## Na$_{2}$MgRhH$_{6}$ (space group Fm$\bar{3}$m)
r²SCAN results
net spin moment: 0.00 μB/atom

## UO3 (space group P2/m)
r²SCAN results
elastic shear modulus: 33 GPa
E-modulus: 81 GPa

## RbNbI$_{3}$ (space group P6$_{3}$/mmc)
r2SCAN+rVV10 results
cell volume per atom: 37.3 A^3/atom

## La2ZnTiO6 (space group P21/c)
r²SCAN results
ρ$_{calc}$: 6.54 g/cm3
energy above the convex hull of competing phases: -2 meV atom⁻¹
cohesion energy: 6.38 eV per atom

## NdCr$_{2}$B$_{6}$ (space group Immm)
GGA-PBE results
bulk modulus B: 232 GPa

## LaPdBi2 (space group P4/nmm)
r2SCAN+rVV10 results
cell volume per atom: 27.1 A^3/atom

## CaEr$_{2}$Se$_{4}$ (space group P2/m)
HSE results
remark: 4f levels left out
computed energy band gap: 1.87 eV

## LiMn2H4 (space group Fd-3m)
r²SCAN results
cell volume per atom: 7.8 A^3/atom

## GdPa$_{2}$Sb$_{3}$ (space group P6$_{3}$/mmc)
GGA-PBE results
largest atom-resolved magnetic moment: 6.94 Bohr magnetons
saturation magnetic polarisation J$_{s}$: 0.32 T
magnitude of the spin polarisation of the Fermi-level density of states: 56 %
energy change from FM to the most stable non-FM ordering: 0.0 meV per magnetic atom

## Li$_{2}$Mn$_{2}$Hg$_{13}$O$_{3}$ (space group C2/m)
r²SCAN results
cell volume per atom: 20.4 A^3/atom

## Na$_{2}$Pb$_{2}$S$_{3}$ (space group I2$_{1}$3)
r2SCAN+rVV10 results
net spin moment: 0.00 μB/atom

## LuCu$_{2}$ScS$_{4}$ (space group Pm)
HSEsol results
computed energy band gap: 1.95 eV

## LiBaFeSe$_{3}$ (space group C2/m)
HSE results
largest atom-resolved magnetic moment: 3.66 Bohr magnetons
saturation magnetic polarisation J$_{s}$: 0.00 T
energy change from FM to the most stable non-FM ordering: -342 meV per magnetic atom

## Li2AgF6 (space group C2/m)
HSE results
net spin moment: 0.00 μB/atom

## CoFeSiO$_{4}$ (space group Cmc2$_{1}$)
r2SCAN+U results
computed energy band gap: 1.78 eV

## Cu2PtCl6 (space group C2/m)
r2SCAN+rVV10 results
remark: the magnetic order is undecided
net spin moment: 0.00 μB/atom